compound; symmetry; method; result
rhombohedral Ni₂ScLa; R3̄m; DFT (r2SCAN); "per-atom electron population of the occupied La(5d) states 2.5; occupied La 5d band center relative to the Fermi level -1.85 eV; per-atom electron population of the occupied La(4f) states 0.2; occupied La 4f band center relative to the Fermi level -1.39 eV; per-atom electron population of the occupied Sc(3d) states 1.8; occupied Sc 3d band center relative to the Fermi level -1.79 eV"
monoclinic VNp₂Na₃Se₆; C2/m; DFT (r2SCAN); "per-atom electron population of the occupied Np(6d) states 2.1; per-atom electron population of the occupied Np(5f) states 4.1; occupied Np 5f band center relative to the Fermi level -0.96 eV; per-atom electron population of the occupied V(3d) states 3.7; occupied V 3d band center relative to the Fermi level -1.23 eV; per-atom electron population of the occupied Se(4p) states 4.8"
monoclinic TaHfY₂N₄; P2/m; DFT (r2SCAN); "per-atom electron population of the occupied N(2p) states 4.1; occupied N 2p band center relative to the Fermi level -5.10 eV"
orthorhombic SnMnBaSe₄; Fdd2; r2SCAN+rVV10; "per-atom electron population of the occupied Ba(5p) states 6.0; VBM-referenced center of mass of the occupied Ba 5p partial DOS -12.36 eV; per-atom electron population of the occupied Mn(3d) states 5.3; VBM-referenced center of mass of the occupied Mn 3d partial DOS -2.43 eV; per-atom electron population of the occupied Sn(5s) states 1.3; VBM-referenced center of mass of the occupied Sn 5s partial DOS -7.89 eV"
tetragonal Al₃Ir₄Nb; P4/mmm; DFT (r2SCAN); "per-atom electron population of the occupied Nb(4d) states 4.1; occupied Nb 4d band center relative to the Fermi level -2.68 eV; per-atom electron population of the occupied Ir(5d) states 8.1; occupied Ir 5d band center relative to the Fermi level -3.51 eV; per-atom electron population of the occupied Al(3p) states 2.2; occupied Al 3p band center relative to the Fermi level -5.09 eV"
RuPd3Pt4; I4/mmm; DFT (r2SCAN); "per-atom electron population of the occupied Ru(4d) states 7.0; occupied Ru 4d band center relative to the Fermi level -3.15 eV; per-atom electron population of the occupied Pd(4d) states 9.2; occupied Pd 4d band center relative to the Fermi level -2.87 eV; per-atom electron population of the occupied Pt(5d) states 8.9; occupied Pt 5d band center relative to the Fermi level -3.36 eV"
triclinic V₅Pr₄Si₄O₂₂; P1̄; r2SCAN+U; "per-atom electron population of the occupied Pr(5d) states 1.1; VBM-referenced center of mass of the occupied Pr 5d partial DOS -5.20 eV; per-atom electron population of the occupied V(3d) states 3.1; VBM-referenced center of mass of the occupied V 3d partial DOS -3.01 eV; per-atom electron population of the occupied Si(3p) states 0.9; VBM-referenced center of mass of the occupied Si 3p partial DOS -6.87 eV"
monoclinic Ni₂La₃Ca₂; C2/m; DFT (r2SCAN); "per-atom electron population of the occupied La(5d) states 2.5; occupied La 5d band center relative to the Fermi level -1.49 eV; per-atom electron population of the occupied La(4f) states 0.1; occupied La 4f band center relative to the Fermi level -1.47 eV; per-atom electron population of the occupied Ni(3d) states 8.9; occupied Ni 3d band center relative to the Fermi level -1.96 eV"
triclinic PdTe₂Se; P1̄; r2SCAN+rVV10; "per-atom electron population of the occupied Se(4p) states 4.2; occupied Se 4p band center relative to the Fermi level -3.24 eV"
rhombohedral Rh₂Ba₃O₉; R3̄c; DFT (r2SCAN); "per-atom electron population of the occupied Ba(5p) states 5.9; VBM-referenced center of mass of the occupied Ba 5p partial DOS -10.71 eV; per-atom electron population of the occupied Rh(4d) states 6.5; VBM-referenced center of mass of the occupied Rh 4d partial DOS -4.58 eV; per-atom electron population of the occupied O(2p) states 4.9; VBM-referenced center of mass of the occupied O 2p partial DOS -2.31 eV"
orthorhombic ZnCu₈Ge₂; Immm; DFT (r2SCAN); "per-atom electron population of the occupied Ge(4p) states 3.6; occupied Ge 4p band center relative to the Fermi level -4.15 eV"
orthorhombic GaHg₂LiCl₄; Fddd; r2SCAN+rVV10; "per-atom electron population of the occupied Hg(5d) states 10; VBM-referenced center of mass of the occupied Hg 5d partial DOS -4.36 eV; per-atom electron population of the occupied Ga(4s) states 0.9; VBM-referenced center of mass of the occupied Ga 4s partial DOS -9.31 eV; per-atom electron population of the occupied Ga(4p) states 1.6; per-atom electron population of the occupied Cl(3p) states 5.5"
BaBi4Cu3O12; Im-3; r2SCAN+U; "per-atom electron population of the occupied Cu(3d) states 9.2; occupied Cu 3d band center relative to the Fermi level -4.25 eV; per-atom electron population of the occupied O(2p) states 5.0; occupied O 2p band center relative to the Fermi level -3.50 eV"
trigonal ZrTlNaF₆; P3̄1c; DFT (r2SCAN); "per-atom electron population of the occupied F(2p) states 5.6; VBM-referenced center of mass of the occupied F 2p partial DOS -2.59 eV"
monoclinic Zn₅Ir₂; C2/c; DFT (r2SCAN); "per-atom electron population of the occupied Ir(5d) states 8.6; occupied Ir 5d band center relative to the Fermi level -2.57 eV; per-atom electron population of the occupied Zn(3d) states 10; occupied Zn 3d band center relative to the Fermi level -7.40 eV"
monoclinic Zn₂Cu₄Sc₃; C2/m; DFT (r2SCAN); "per-atom electron population of the occupied Sc(3d) states 2.0; occupied Sc 3d band center relative to the Fermi level -1.86 eV; per-atom electron population of the occupied Cu(3d) states 9.7; occupied Cu 3d band center relative to the Fermi level -3.45 eV; per-atom electron population of the occupied Zn(3d) states 9.9; occupied Zn 3d band center relative to the Fermi level -7.36 eV"
hexagonal Rb₂CmF₆; P6̄2m; DFT (r2SCAN); "per-atom electron population of the occupied F(2p) states 5.6; VBM-referenced center of mass of the occupied F 2p partial DOS -1.53 eV"
rhombohedral MnAg₆F₁₂; R3̄; r2SCAN+U; "per-atom electron population of the occupied Ag(4d) states 9.7; occupied Ag 4d band center relative to the Fermi level -1.77 eV; per-atom electron population of the occupied Mn(3d) states 4.6; occupied Mn 3d band center relative to the Fermi level -5.60 eV; per-atom electron population of the occupied F(2p) states 5.6; occupied F 2p band center relative to the Fermi level -4.42 eV"
EuOsO4; P-1; DFT (r2SCAN); "per-atom electron population of the occupied Eu(5d) states 1.0; occupied Eu 5d band center relative to the Fermi level -4.25 eV; per-atom electron population of the occupied Eu(4f) states 6.3; occupied Eu 4f band center relative to the Fermi level -1.10 eV; per-atom electron population of the occupied Os(5d) states 5.3; occupied Os 5d band center relative to the Fermi level -4.71 eV"
trigonal TiRhBiO₆; P312; DFT (r2SCAN); "per-atom electron population of the occupied Bi(6s) states 1.4; occupied Bi 6s band center relative to the Fermi level -9.09 eV; per-atom electron population of the occupied Bi(6p) states 1.1; occupied Bi 6p band center relative to the Fermi level -5.26 eV; per-atom electron population of the occupied Rh(4d) states 7.0; occupied Rh 4d band center relative to the Fermi level -3.15 eV"
triclinic C₁₀H₁₀N₂O₈S₂Zn; P1̄; r2SCAN+rVV10; "per-atom electron population of the occupied C(2p) states 2.7; VBM-referenced center of mass of the occupied C 2p partial DOS -4.73 eV; per-atom electron population of the occupied O(2p) states 4.9; VBM-referenced center of mass of the occupied O 2p partial DOS -2.61 eV; per-atom electron population of the occupied S(3p) states 1.2; VBM-referenced center of mass of the occupied S 3p partial DOS -5.79 eV"
C7H10Al3FNO12P3; P-1; r2SCAN+rVV10; "per-atom electron population of the occupied N(2p) states 3.1; VBM-referenced center of mass of the occupied N 2p partial DOS -5.89 eV; per-atom electron population of the occupied H(1s) states 0.7; VBM-referenced center of mass of the occupied H 1s partial DOS -4.81 eV; per-atom electron population of the occupied Al(3p) states 0.7; VBM-referenced center of mass of the occupied Al 3p partial DOS -4.70 eV"
MgZrZn4; P6/mmm; DFT (r2SCAN); "per-atom electron population of the occupied Zr(4d) states 4.1; occupied Zr 4d band center relative to the Fermi level -1.95 eV; per-atom electron population of the occupied Zn(3d) states 10; occupied Zn 3d band center relative to the Fermi level -7.47 eV"
monoclinic MgH₂F₆; C2/c; DFT (r2SCAN); "per-atom electron population of the occupied H(1s) states 0.3; VBM-referenced center of mass of the occupied H 1s partial DOS -5.44 eV; per-atom electron population of the occupied F(2p) states 5.5; VBM-referenced center of mass of the occupied F 2p partial DOS -1.81 eV"
In2AlCrTe6; C2/c; r2SCAN+rVV10; "per-atom electron population of the occupied In(5s) states 1.1; VBM-referenced center of mass of the occupied In 5s partial DOS -6.38 eV; per-atom electron population of the occupied In(5p) states 1.7; per-atom electron population of the occupied Al(3p) states 2.0; per-atom electron population of the occupied Cr(3d) states 4.8; VBM-referenced center of mass of the occupied Cr 3d partial DOS -2.42 eV"
Y8As3Se5; R-3m; DFT (r2SCAN); "per-atom electron population of the occupied Y(4d) states 2.1; per-atom electron population of the occupied As(4s) states 1.5; occupied As 4s band center relative to the Fermi level -11.62 eV; per-atom electron population of the occupied As(4p) states 3.9; occupied As 4p band center relative to the Fermi level -3.47 eV; per-atom electron population of the occupied Se(4p) states 4.7"
tetragonal Y₈SiBi₅; I4̄; r2SCAN+rVV10; "per-atom electron population of the occupied Y(4d) states 2.1; occupied Y 4d band center relative to the Fermi level -2.30 eV; per-atom electron population of the occupied Si(3p) states 3.2; occupied Si 3p band center relative to the Fermi level -2.25 eV; per-atom electron population of the occupied Bi(6s) states 1.6; occupied Bi 6s band center relative to the Fermi level -11.47 eV"
tetragonal RuNi₃Sc₄; P4/mmm; DFT (r2SCAN); "per-atom electron population of the occupied Sc(3d) states 1.9; occupied Sc 3d band center relative to the Fermi level -2.17 eV; per-atom electron population of the occupied Ni(3d) states 8.9; occupied Ni 3d band center relative to the Fermi level -2.06 eV; per-atom electron population of the occupied Ru(4d) states 7.6; occupied Ru 4d band center relative to the Fermi level -2.10 eV"
tetragonal LAO (LaAlO₃); I4/mcm; DFT (r2SCAN); "per-atom electron population of the occupied La(5d) states 1.1; VBM-referenced center of mass of the occupied La 5d partial DOS -2.60 eV; per-atom electron population of the occupied La(4f) states 0.2; VBM-referenced center of mass of the occupied La 4f partial DOS -1.64 eV; per-atom electron population of the occupied Al(3p) states 0.6; VBM-referenced center of mass of the occupied Al 3p partial DOS -3.92 eV"
rhombohedral ZnNi₂Sr; R3m; DFT (r2SCAN); "per-atom electron population of the occupied Ni(3d) states 9.0; occupied Ni 3d band center relative to the Fermi level -1.63 eV; per-atom electron population of the occupied Zn(3d) states 10; occupied Zn 3d band center relative to the Fermi level -7.42 eV"
CoRhGaAl; F-43m; DFT (r2SCAN); "per-atom electron population of the occupied Ga(4p) states 2.3; occupied Ga 4p band center relative to the Fermi level -4.47 eV; per-atom electron population of the occupied Al(3p) states 2.1; occupied Al 3p band center relative to the Fermi level -4.51 eV"
monoclinic SnBaGeO₅; C2/c; DFT (r2SCAN); "per-atom electron population of the occupied Ba(5p) states 5.9; VBM-referenced center of mass of the occupied Ba 5p partial DOS -9.73 eV; per-atom electron population of the occupied Sn(5s) states 0.6; VBM-referenced center of mass of the occupied Sn 5s partial DOS -6.51 eV; per-atom electron population of the occupied Sn(5p) states 0.9; VBM-referenced center of mass of the occupied Sn 5p partial DOS -3.78 eV"